First-principles data

Calculations on a neutral O vacancy (VO) (4-fold site) in calcium titanate (Imma) (40 atoms per supercell) with DFT-r2SCAN (remark: doubtful: the moment doesn't fit the electron count, so bands are partly filled on this k-mesh) yield a M_tot per cell of 1.703 Bohr magnetons and a largest atomic spin magnetic moment of 0.201 Bohr magnetons.
Calculations on B substituting for C in MgCN2 (P63/mmc) (25% B) with N12 (remark: doubtful: the moment doesn't fit the electron count, so bands are partly filled on this k-mesh) yield a M_tot per cell of 0.805 Bohr magnetons and a largest atomic spin magnetic moment of 0.331 Bohr magnetons.